{"compound": "rhombohedral calcium zirconate (CaZrO₃)", "space_group": "R3c", "method": "HSE06", "theoretical energy band gap [eV]": 6.1}